Calculated properties

TaSn3S4Se4 [P2/m] was studied in rVV10, where its mean density of states in a window of roughly ±0.4 eV centred on EF equals 0.214 states/eV per atom.
Within HSE, Hf4Zr3C3N4 [Cm] is found to have a mean density of states in a window of roughly ±0.4 eV centred on EF of 0.199 states/eV per atom.
Nb2PdS4 [P-1] was studied in GGA-PBEsol, where its mean density of states in a window of roughly ±0.4 eV centred on EF equals 0.531 states/eV per atom.
A substitutional titanium impurity at the platinum site (TiPt) in L12 PtCu3 (site fraction 1/8) was studied in r²SCAN, where its mean density of states in a window of roughly ±0.4 eV centred on EF equals 0.435 states/eV per atom.
A substitutional iron impurity at the cobalt site (FeCo) in CoCuIn [Cmcm] (site fraction 1/8) was studied in r²SCAN, where its mean density of states in a window of roughly ±0.4 eV centred on EF equals 0.507 states/eV per atom, its spin polarization ratio near the Fermi energy equals 2.59 %, its cell spin magnetic moment equals 1.02 μ_B and its highest spin moment of any atom equals 2.896 μ_B.
Within v2-sregTM, a neutral vacant lead site (VPb) in Zr2PbO2 [I4/mmm] (25 atoms/cell) is found to have a mean density of states in a window of roughly ±0.4 eV centred on EF of 0.480 states/eV per atom.
Within HSE, CuAl2O4 [I41/amd] is found to have a mean density of states in a window of roughly ±0.4 eV centred on EF of 0.000 states/eV per atom and a highest spin moment of any atom of 0.821 μ_B.
Within HSE, a neutral vacant carbon site (Va_C) (next to 4 Ti and 2 V) in TiVC [I-4m2] (30 atoms/cell) (remark: doubtful: the average over energy may be far from the value at the Fermi level itself, and can even change the other way) is found to have a mean density of states in a window of roughly ±0.4 eV centred on EF of 0.467 states/eV per atom.